DFT results

crystal & space group & system & method & remark & result \\
\hline
HfZrAuIn & P4mm & - & DFT (r2SCAN) & - & interband imaginary permittivity ε″ at 0.5 eV 64; interband imaginary permittivity ε″ at 0.75 eV 44; interband imaginary permittivity ε″ at 1 eV 40; interband imaginary permittivity ε″ at 1.25 eV 29; interband imaginary permittivity ε″ at 1.5 eV 21; interband imaginary permittivity ε″ at 2 eV 12 \\
TlInBi & P$\bar{6}$m2 & - & r2SCAN+rVV10 & - & density of states at the Fermi level with spin-orbit coupling 0.44 per eV per atom \\
Ti3Ni7P4 & C2/m & - & DFT (r2SCAN) & - & mean atomic volume 11.8 Å³/atom \\
NaCu$_{2}$PSe$_{4}$ & I$\bar{4}$2m & - & r2SCAN shifted to the HSE06 gap & - & computed absorption onset energy minus bandgap 0.26 eV; direct absorption edge (α = 10 μm⁻¹) 2.48 eV; α$_{dir}$(589 nm) 0.00 per μm; ideal PCE at 0.5 μm absorber thickness (direct transitions only) 16.2 % \\
Er$_{2}$FeGa$_{8}$ & P4/mmm & - & DFT (r2SCAN) & - & density of states at the Fermi energy 0.32 per eV per atom \\
NiTeS & P3m1 & - & r2SCAN+rVV10 & - & electric field gradient V$_{zz}$ at S 3.29 ×10²¹ V/m²; η of the EFG at S 0.00; magnitude of C$_{Q}$(S) 5.53 MHz; highest ν$_{NQR}$(S) 2.76 MHz \\
PdAuZnAl & F$\bar{4}$3m & - & DFT (r2SCAN) & - & average Bader volume of Pd 19.0 Å³; average Bader volume of Au 22.4 Å³; average Bader volume of Zn 11.1 Å³; average Bader volume of Al 6.8 Å³ \\
La$_{2}$MgIr$_{4}$Si$_{3}$ & P$\bar{4}$m2 & - & DFT (r2SCAN) & - & mean atomic volume 18.1 Å³/atom \\
C$_{8}$H$_{14}$S$_{4}$ & P$\bar{1}$ & - & r2SCAN+rVV10 shifted to the HSE06 gap & - & long-wavelength refractive index 1.81; high-frequency dielectric constant ε$_{∞}$ 3.27; refractive index at 589 nm 1.84; Δn(λ → ∞) 0.101; birefringence at 589 nm 0.108; Abbe number 39 \\
BeIBr & Ima2 & - & r2SCAN+rVV10 & - & magnitude of C$_{Q}$(I) 580 MHz; highest ν$_{NQR}$(I) 170 MHz; electric field gradient V$_{zz}$ at Br -23.4 ×10²¹ V/m²; η of the EFG at Br 0.05; magnitude of C$_{Q}$(Br) 175 MHz; highest ν$_{NQR}$(Br) 87.4 MHz \\
Tl$_{2}$BeF$_{4}$ & Pnma & - & DFT (r2SCAN) & - & second-order elastic constant C$_{44}$ 9.3 GPa; second-order elastic constant C$_{55}$ 12.8 GPa; second-order elastic constant C$_{66}$ 11.1 GPa \\
Mg$_{2}$Pd$_{2}$Sn & Immm & - & DFT (r2SCAN) & - & magnitude of C$_{Q}$(Pd) 126 MHz; highest ν$_{NQR}$(Pd) 33.4 MHz; electric field gradient V$_{zz}$ at Sn 22.6 ×10²¹ V/m²; η of the EFG at Sn 0.75 \\
SrNi$_{4}$In$_{6}$ & I$\bar{4}$2m & - & DFT (r2SCAN) & - & ρλ product along the least favorable axis 37.3 ×10⁻¹⁶ Ω m² \\
K$_{2}$UPuO$_{6}$ & Fm$\bar{3}$m & - & r2SCAN+U & - & average Bader volume of K 18.5 Å³; average Bader volume of U 14.1 Å³; average Bader volume of Pu 16.1 Å³; average Bader volume of O 15.5 Å³ \\
Rb2NpCl4F2 & C2/m & - & r2SCAN+rVV10 & - & effective density of states in the valence band at 300 K 1.6e+21 cm^-3; VB1–VB2 splitting in the spin channel of the VBM 0.00 eV; energy spacing ΔE between the α- and β-spin valence-band tops 1.36 eV \\
Zr$_{2}$Co$_{2}$Ni & C2/c & - & DFT (r2SCAN) & - & magnitude of C$_{Q}$(Co) 18.1 MHz; highest ν$_{NQR}$(Co) 3.78 MHz; electric field gradient V$_{zz}$ at Ni -2.71 ×10²¹ V/m²; η of the EFG at Ni 0.45; magnitude of C$_{Q}$(Ni) 10.6 MHz; highest ν$_{NQR}$(Ni) 5.48 MHz \\
Zr$_{2}$Ir$_{2}$Sn & P4/mbm & Mössbauer signal from 119Sn nuclei & DFT (r2SCAN) & - & Sn isomer shift δ (vs. CaSnO$_{3}$ or SnO$_{2}$) 1.73 mm/s; tin quadrupole splitting Δ -0.52 mm/s; electric field gradient V$_{zz}$ at Sn 6.33 ×10²¹ V/m²; η of the EFG at Sn 0.00 \\
CaCrO(AsO4) & P212121 & - & r2SCAN+U & - & formation energy -2.30 eV per atom \\
Ca6Zn5Sn & Immm & - & DFT (r2SCAN) & - & color coordinate L* 80; CIELAB a* -1; colour coordinate b* 1; C* 2 \\
La$_{2}$BiCuS$_{5}$ & Pnma & - & DFT (r2SCAN) & - & electron effective mass along b 0.82 m₀; effective electron mass in the c direction 3.4 m₀; m$_{e}$* along a 3.6 m₀ \\
Sr2RhC2 & P-3m1 & - & DFT (r2SCAN) & - & average partial charge on strontium by Bader partitioning 1.35 e; average partial charge on rhodium by Bader partitioning -0.94 e; average partial charge on carbon by Bader partitioning -0.88 e \\
Rb2LiAl3H12 & R-3m & - & DFT (r2SCAN) & - & average Bader volume of Rb 27.0 Å³; average Bader volume of Li 3.6 Å³; average Bader volume of Al 4.6 Å³; average Bader volume of H 11.3 Å³ \\
BaLa$_{2}$VO$_{5}$ & Immm & - & DFT (r2SCAN) & - & average vanadium spin moment with its induced spin polarisation included 2.83 μB \\
CsSrCdBr$_{5}$ & C2/c & - & r2SCAN+rVV10 & - & cesium 5p occupation number per atom 6.0; occupied Cs 5p band centre relative to the VBM -6.19 eV; cadmium 4d occupation number per atom 10; occupied Cd 4d band centre relative to the VBM -6.87 eV; bromine 4p occupation number per atom 5.7; occupied Br 4p band centre relative to the VBM -0.87 eV \\
C$_{10}$H$_{16}$CdN$_{6}$NiO$_{2}$ & C2/c & - & r2SCAN+rVV10 & - & second-order elastic constant C$_{11}$ 27.8 GPa; second-order elastic constant C$_{12}$ 17.6 GPa; second-order elastic constant C$_{13}$ 20.3 GPa; second-order elastic constant C$_{22}$ 20.2 GPa; second-order elastic constant C$_{23}$ 14.1 GPa; second-order elastic constant C$_{33}$ 27.4 GPa \\
Cs2GdHoSe4 & P-3m1 & - & hybrid DFT (HSE06) & 4f levels left out & computed smallest direct gap 2.65 eV \\
Ni$_{3}$Pd & I4/mmm & - & DFT (r2SCAN) & - & volume-normalised absorption cross-section of a small spherical particle in water over 400–700 nm 14 μm²/μm³; volume-normalised absorption cross-section of a small spherical particle in water over 700–1350 nm 3.2 μm²/μm³ \\
GaCr$_{2}$Ti$_{2}$S$_{8}$ & Imm2 & - & DFT (r2SCAN) & - & density of states at the Fermi energy 0.061 per eV per atom \\
Ba(N3)2 & P21/m & - & DFT (r2SCAN) & - & second-order elastic constant C$_{11}$ 75.9 GPa; second-order elastic constant C$_{12}$ 28.1 GPa; second-order elastic constant C$_{13}$ 22.2 GPa; second-order elastic constant C$_{22}$ 55.0 GPa; second-order elastic constant C$_{23}$ 29.2 GPa; second-order elastic constant C$_{33}$ 61.3 GPa \\
Y$_{3}$Ga$_{5}$ & Cmcm & - & DFT (r2SCAN) & - & color coordinate L* 76; CIELAB a* 1; colour coordinate b* 1; C* 2 \\
Sc7RhCl12 & R-3 & - & DFT (r2SCAN) & - & net magnetic moment μ 0.00 μ_B/atom \\
Zr$_{5}$Zn$_{2}$Bi & I4/mcm & - & DFT (r2SCAN) & - & zirconium 4d occupation number per atom 3.2; occupied Zr 4d band centre relative to E$_{F}$ -1.51 eV; zinc 3d occupation number per atom 9.9; occupied Zn 3d band centre relative to E$_{F}$ -7.08 eV; bismuth 6s occupation number per atom 1.6; occupied Bi 6s band centre relative to E$_{F}$ -11.90 eV \\